Computed values

harmonic transition-state theory on r²SCAN+rVV10//rev-vdW-DF2 run on dissociation step *CH3C(CH2)(CH3)N → *CH3C(CH3)N + *CH2 on the (111) facet of Mo (remark: the same calculation in rev-vdW-DF2 missed its lab check on barriers) finished: decadic logarithm of the forward rate coefficient in s⁻¹ at 200 °C = 5.4, decadic logarithm of the forward rate coefficient in s⁻¹ at 300 °C = 6.8, decadic logarithm of the forward rate coefficient in s⁻¹ at 400 °C = 7.8, log10 of the reverse rate coefficient in s⁻¹ per surface site at 300 °C, for unit coverages of the reacting species = 4.6
harmonic transition-state theory on r²SCAN+rVV10//rev-vdW-DF2 run on reaction Ta(N(CH3)2)3(NH2)* + H* → Ta(N(CH3)2)2(NH2)* + HN(CH3)2* on N-terminated ε-TaN(10-11) (remark: the same calculation in rev-vdW-DF2 missed its lab check on barriers) finished: log10 of the forward rate constant in s⁻¹ at 200 °C, per site at unit coverages = -10.1, log10 of the forward rate constant in s⁻¹ at 300 °C, per site at unit coverages = -6.0, log10 of the forward rate constant in s⁻¹ at 400 °C, per site at unit coverages = -3.1, log10 of the reverse rate coefficient in s⁻¹ per surface site at 300 °C, for unit coverages of the reacting species = -3.7
PBEsol ΔSCF on r²SCAN+rVV10 geometries run on bare Cu(100) slab, C atom (in C2H6N; bonded to 3 H and N; one of 2 alike) of the adsorbed product of the step SiMe3(NMe2) → SiMe3* + NMe2*, at a coverage of 0.99/nm² (remark: not checked against measurements; the product may have lower forms) finished: C 1s core-level shift vs. C bound to 3 H and N in gas-phase DMATMS after adding the work function of the adsorbate-free surface = -1.52 eV
ωB97M-V//ωB97X-D3(BJ) run on gaseous [TaCl5]2, name: tantalum pentachloride dimer finished: energy of the relaxed cation relative to the cation at the neutral geometry = -1.22 eV, ΔE_relax (anion, neutral geometry → anion geometry) = -0.36 eV
DFT-PBEsol run on Al-site Sc at the [001] symmetric tilt Σ5 (310) boundary in the L1₂ intermetallic Al3Sc, 1.06 nm² per antisite atom (remark: not checked against measurements) finished: E_seg,min (from a substitutional site in bulk Al3Sc, negative if bound) = -1.27 eV
HSE06 on r²SCAN geometries run on amorphous indium gallium zinc oxide with an atomic ratio of In:Ga:Zn = 5:1:3, O atom (neighbours Ga at 1.90 Å (which has 4 O), Zn at 1.99 Å (4 O), Zn at 2.14 Å (3 O), In at 2.19 Å (5 O); 3.0 Å from the defect) at an O vacancy (charge +1; the missing O was bonded to 2 In and 2 Zn; nearest metals Zn at 2.0 Å, Zn at 2.0 Å, In at 2.5 Å, In at 2.7 Å and Zn at 2.8 Å) (remark: not checked against measurements; a learned potential made the glass; it may ionize in a larger cell; this form is never the stable one in HSE06) finished: ¹⁷O isotropic hyperfine coupling constant = -80.7 MHz, ¹⁷O hyperfine tensor eigenvalue closest to zero = -73.3 MHz, intermediate-magnitude principal value of the ¹⁷O hyperfine tensor = -73.5 MHz, largest-magnitude principal value of the ¹⁷O hyperfine tensor = -95.4 MHz
HSE06 on r²SCAN geometries run on amorphous indium gallium zinc oxide with an atomic ratio of In:Ga:Zn = 1:3:2, Zn atom (bonded to 4 O; 3.69 Å from the defect) at an O vacancy holding one H (charge +1; as H on metal; the missing O was bonded to 1 In, 1 Ga and 2 Zn; nearest metals Ga at 1.8 Å, Zn at 1.9 Å, In at 2.4 Å, Zn at 2.6 Å and Ga at 3.6 Å) (remark: such values missed their lab check; a learned potential made the glass) finished: nuclear quadrupole coupling constant C_Q of ⁶⁷Zn = -22.9 MHz
DFT-PBEsol run on hcp Ru, Ru-vacancy-assisted migration of Ru-site Zn, path: the lowest for long-range travel finished: E_mig = 2.21 eV
RPBE run on AlN (space group P63mc), wurtzite structure, in tension along [2-1-13], other stresses relaxed (remark: not checked against measurements) finished: ε_eng at peak tensile stress = 22.5 %
r²SCAN-D4/SMD//B3LYP-D4 with no outer waters run on substitution step from [VO2(OH)2]⁻ to [VO2(C3H2O4)(H2O)]⁻ in water (C3H4O4 consumed, H2O released), ligand, in any protonation state: malonate (remark: not checked against measurements, and ωB97M-V/SMD's mean absolute error on binding constants is 8.1 log units) finished: logarithmic equilibrium constant log K at 25 °C = 2.2
B2GP-PLYP-D3(BJ)//ωB97X-D3(BJ) run on dissociative electron capture by gaseous HNiPr2 to give (CH3)2CHNHCH(CH2)CH3⁻ and atomic hydrogen, parent molecule: diisopropylamine (remark: not checked against measurements) finished: thermodynamic threshold (T = 0 K) = 3.95 eV
HSE06-D3(BJ)//r²SCAN+rVV10 run on a-Al2O3 slab with 7.2 surface OH per nm², reaction O-[C2H6ClSi]* + MoCl5 → O-MoCl4* + [C2H6ClSi]Cl at a full inhibitor layer of dichlorodimethylsilane (bound by SiMe2Cl2 + H* → SiC2H6Cl* + HCl; 3.6 per nm²), less one molecule per cell,, 1.11 nm² surface unit cell (remark: not checked against measurements; an unconfirmed saddle; one patch of a glass that a learned potential made; the slab has a lower form) finished: transition-state energy relative to the separated reactants = 0.49 eV, activation energy from the adsorbed state = 1.36 eV
r²SCAN+rVV10//rev-vdW-DF2 run on *TiI4 + *H → *TiI3 + *HI on the mixed N/Ti-terminated TiN(100) surface (remark: this method puts whole depositions too far uphill; an adsorbed state has a lower form, perhaps behind a barrier) finished: ΔE_rxn (species adsorbed separately) = 0.19 eV
rev-vdW-DF2 run on antiparallel PtSe2/GaSe heterobilayer with AbbA AcB stacking (PtSe2 on top), registry given bottom first, anions in caps, strained to a shared lattice constant a (remark: not checked against measurements; sensitive to the choice of valence shells) finished: ΔE_stack w.r.t. AbbA BaC = 74.81 meV per unit cell, interlayer gap Δz between the interfacial atomic planes = 3.773 Å
LAK on r²SCAN geometries run on amorphous InGaZnO4, Ga atom (bonded to 4 O; 2.49 Å from the defect) at interstitial H (charge -1; as a hydroxyl; nearest metals Zn at 2.3 Å, Ga at 2.3 Å, Ga at 2.5 Å, Ga at 2.6 Å and Zn at 2.9 Å) (remark: such values missed their lab check; a learned potential made the glass; it may ionize in a larger cell; metals trap two of the electrons, and in HSE06 such forms are almost never as stable as charge +1; the sign means little, as η is near 1) finished: ⁷¹Ga quadrupolar coupling constant C_Q = 20.0 MHz
r²SCAN+rVV10 on r²SCAN geometries run on an extra Na atom in amorphous WO3, charge +1, Fermi level at mid-gap, mean over cells' lowest sites (remark: not checked against measurements; a learned potential made the glass) finished: solution energy relative to bulk Na = -4.63 eV, E_sol vs. isolated Na atom = -5.76 eV
CCSD(T)//ωB97X-D3(BJ) run on gas-phase formation of SiH2IOCHO and HI from SiH2I2 and HCOOH by protonolysis (remark: the same calculation in ωB97M-V missed its lab check on activation energies; its basis overbinds saddles with such heavy atoms, so the barrier is probably too low) finished: ΔH‡(298 K) relative to separated reactants on the singlet surface = 67.5 kJ/mol
LAK run on LaPt2Si2 (space group P4/nmm), r2SCAN structure finished: ballistic conductance per unit area across the (001) plane = 0.292 ×10¹⁵ S/m², ballistic conductance per unit area across the (100) plane = 0.686 ×10¹⁵ S/m², ballistic conductance per unit area across the (110) plane = 0.672 ×10¹⁵ S/m², ballistic conductance per unit area across the (101) plane = 0.641 ×10¹⁵ S/m², ballistic conductance per unit area across the (111) plane = 0.647 ×10¹⁵ S/m²
DFT-r2SCAN run on Au (space group Fm-3m), freestanding [110]-oriented nanowire, 1.04 nm in diameter,, 14-atom repeat unit, axial transport at 300 K (remark: not checked against measurements) finished: ballistic conductance for a Fermi level shift of -0.2 eV = 10.1 G₀, ballistic conductance for a Fermi level shift of -0.1 eV = 10.9 G₀, ballistic conductance for a Fermi level shift of +0.1 eV = 11.6 G₀, ballistic conductance for a Fermi level shift of +0.2 eV = 12.0 G₀
PBE0-D3(BJ)/SMD//B3LYP-D4 run on process NH3 + Si(OH)2(SiH3)2 → Si(OH)2(NH2)(SiH3) + SiH4 in the aqueous phase, 1 M undissociated species in pure water, implicit solvent only (remark: checked against only a few measurements) finished: Gibbs free energy of reaction at 25 °C = -64.5 kJ/mol
HSE06 on r²SCAN+rVV10 geometries run on wurtzite Al0.83Sc0.17N with 16.7% Lu on the cation sublattice, stress-free, single Al32Sc8Lu8N48 special quasirandom structure, collective polarization reversal through the hexagonal-BN-like intermediate (remark: not checked against measurements) finished: ferroelectric switching energy barrier = 126.6 meV per formula unit
ωB97M-V//ωB97X-D3(BJ) run on gas-phase dissociative electron attachment e⁻ + GeCl3(OSiMe3) → GeCl3⁻ + OSiMe3 (remark: not checked against measurements) finished: thermodynamic threshold (T = 0 K) = 0.52 eV
a collision-limit estimate on ωB97M-V//PBE0-D3(BJ) run on gas-phase reaction CoCl2(py) → CoCl2 + pyridine, py: pyridine (remark: not checked against measurements) finished: upper-limit estimate of log10(k∞ / s⁻¹) at T = 200 °C = 4.1, upper-limit estimate of log10(k∞ / s⁻¹) at T = 300 °C = 6.4, upper-limit estimate of log10(k∞ / s⁻¹) at T = 400 °C = 8.1
optB88-vdW//r²SCAN+rVV10 run on a-HfO2 slab with 6.7 surface OH per nm², reaction [C6H5N]H* + Hf(OtBu)4 → [C6H5N]Hf(OtBu)3* + tBuOH (Hf(OtBu)4 = tetrakis(tert-butoxo)hafnium) at a full inhibitor layer of aniline (bound by aniline + OH* → C6H6N* + H2O; 4.2 per nm²), 1.19 nm² surface unit cell (remark: not checked against measurements; from a constrained structure, not a true saddle; one patch of a glass that a learned potential made; the products lie above the transition state) finished: transition-state energy relative to the separated reactants = 1.54 eV